Computed values

Crystal	Symmetry	System	Method	Cleavage energy Ecl [J m⁻²]
GeSSe	P3m1, No. 156	free-standing 2D crystal, 4-layer	CHGNet 0.3.0+D3(BJ) (machine-learned potential)	0.42